First-principles data

Crystal & Symmetry & System & Method & Mean atomic volume [Å3/atom] \\
\hline
Rh5Pt4 & I4/mmm & -0.75% uniaxial strain along [110] & r2SCAN meta-GGA & 14 \\